Simulation summary

At the PET-MAD-S 1.6 (machine-learned potential) level, the zirconium gold antimonide ZrAu5Sb in P4/mmm, #123 (remark: without LO-TO splitting) shows a highest zone-center phonon of 164 cm-1.